Calculated properties

ScWN3 (P21/m) by TM (remark: doubtful: it includes the strain energy of another functional's geometry) => ΔE_f -0.94 eV/atom
Ti3FeAl3Si2 (P31m), neutral Fe-on-Ti antisite, 27-atom cell by HSE06 (remark: doubtful) => cell spin magnetic moment 2.475 Bohr magnetons
LiFeTi₂O₆ (R3, no. 146), neutral oxygen vacancy (site 1 of 2), 40-atom supercell by HSE06 (remark: not the ground state; doubtful) => computed widest gap in the density of states around E_F 1.535 eV
Cu₃GaAl₂Se₆ (C2, no. 5), aluminum-site cobalt (site 1 of 3), 1 out of 8 by HISS => computed widest gap in the density of states around E_F 2.247 eV, computed energy of the lowest unoccupied state relative to the highest occupied state 0.000 eV, cell spin magnetic moment 2 Bohr magnetons, maximum local spin moment 2.584 Bohr magnetons
Zr₂TiNi₄Sb₄ (I4̄2m, no. 121) by mBJ => computed widest gap in the density of states around E_F 0.498 eV, computed energy of the lowest unoccupied state relative to the highest occupied state 0.498 eV
Cd2Zn6S5Te3 (P3m1), neutral O interstitial, 48-atom cell by r²SCAN+D3(BJ) => computed widest gap in the density of states around E_F 0.714 eV, computed energy of the lowest unoccupied state relative to the highest occupied state 0.714 eV
SiGeC₂ (Pmn2₁, no. 31) by RPA@r²SCAN => ΔE_f 0.08 eV/atom
MnFeZrSi₂ (I4̄m2, no. 119), zirconium-site titanium, 1 out of 5 by PBEsol => electronic DOS in a window of about ±0.4 eV centered on the Fermi energy 0.697 states/eV per atom, spin polarization near E_F -30.44 %, cell spin magnetic moment 15.8 Bohr magnetons, maximum local spin moment 2.048 Bohr magnetons
AgBiSBr₂ (Cmcm, no. 63), sulfur-site chlorine, 1 out of 6 by r²SCAN+D3(BJ) => computed widest gap in the density of states around E_F 0.445 eV, computed energy of the lowest unoccupied state relative to the highest occupied state 0.000 eV
Fe2Al (I4/mmm) by rMS-RPBEl => computed energy gap 0.00 eV
CsK₃Li₂Sb₂ (Pm, no. 6) by r2SCAN => atomic volume 37.7 Å^3/atom
Cs₂Mo₃As₃ (P6̄m2, no. 187), arsenic-site phosphorus (site 2 of 2), 1 out of 12 by HSE06 => electronic DOS in a window of about ±0.4 eV centered on the Fermi energy 0.280 states/eV per atom
LaFe₂Si (R3m, no. 160), neutral silicon vacancy, 32-atom supercell by r²SCAN+rVV10 (remark: doubtful) => cell spin magnetic moment 30.88 Bohr magnetons
YbCo₂ (Fd3̄m, no. 227), ytterbium-site titanium, x_Ti = 12.5% by PBEsol+SOC (remark: 4f moments left out) => electronic DOS in a window of about ±0.4 eV centered on the Fermi energy 1.287 states/eV per atom, cell spin magnetic moment 11.2 Bohr magnetons, maximum local spin moment 0.901 Bohr magnetons, largest absolute orbital contribution to an atom's magnetic moment 0.079 Bohr magnetons
Y₃PdAl₅ (P31m, no. 157), neutral palladium on the yttrium site, 27-atom cell, chemical potentials of the pure elements by PBEsol => ΔE_f 1.65 eV
MgZnO₂ (P2/m, no. 10), neutral fluorine interstitial defect, 32-atom supercell by r2SCAN (remark: doubtful) => cell spin magnetic moment 0.500 Bohr magnetons, maximum local spin moment 0.223 Bohr magnetons
BaCaZn (I4mm), (110) surface, 13.6 Å film by LDA => specific surface energy 0.77 J m-2
Mg₃TaPd₄(110) slab (P4/mmm, no. 123), film 4.1 angstroms in thickness by HSE12s => work function φ 3.94 eV
Au₅Ag(101̄0) slab (P6̄2m, no. 189), film 8.6 angstroms in thickness by PBEsol => specific surface energy 1.23 J m-2
MgYHgTl (F4̄3m, no. 216), neutral yttrium on the magnesium site, 32-atom cell, chemical potentials of the pure elements by PBEsol => ΔE_f -0.05 eV
Pb₄SSeTe₂ (R3̄m, no. 166) by PBEsol => computed widest gap in the density of states around E_F 0.388 eV, computed energy of the lowest unoccupied state relative to the highest occupied state 0.388 eV
In₃Ga₅P₂As₆ (P1, no. 1), gallium-site beryllium (site 1 of 5), 1 out of 10 by PBEsol => computed widest gap in the density of states around E_F 0.219 eV, computed energy of the lowest unoccupied state relative to the highest occupied state 0.000 eV
MgZnSi₂O₆(110) slab (C2/c, no. 15), film 12.9 angstroms in thickness by PBEsol => specific surface energy 0.93 J m-2
NbTi₂SnS₈ (C2, no. 5), ultrathin sheet, number of layers: 1 by r2SCAN (remark: doubtful: it includes the strain energy of another functional's geometry) => ΔE_f -1.12 eV/atom
In₂Al₅P₅As₂ (R3m, no. 160), neutral phosphorus self-interstitial, 42-atom cell, chemical potentials of the pure elements by optB88-vdW (remark: doubtful: it includes the strain energy of another functional's geometry) => ΔE_f 3.04 eV
RhNiCu₄(110) slab (P4/mmm, no. 123), film 5.4 angstroms in thickness by r2SCAN => magnetic moment 0.24 μ_B/atom
IrPd₂Te₆(101̄0) slab (P3̄1m, no. 162), film 18.5 angstroms in thickness by HSE06 (remark: doubtful: it includes the strain energy of another functional's geometry) => specific surface energy 0.57 J m-2
YSc2Pd4Zn (R-3m), In substituting for Zn, 1 in 4 by r²SCAN+rVV10 => substitution energy -0.26 eV
MgCdZnSe3 (Imm2) by PBEsol => bulk modulus K 54 GPa
MgLa₉Sn₂ (P4/mmm, no. 123), neutral magnesium on the lanthanum site (site 2 of 4), 24-atom cell, chemical potentials of the pure elements by r²SCAN+SOC (remark: doubtful: it includes the strain energy of another functional's geometry) => ΔE_f 0.51 eV
MgBi₂(100) slab (C2/m, no. 12), film 10.2 angstroms in thickness by PBEsol => work function φ 4.26 eV
BaAgSi (P2₁3, no. 198), barium-site calcium, 1 out of 8 by PBEsol => electronic DOS in a window of about ±0.4 eV centered on the Fermi energy 0.499 states/eV per atom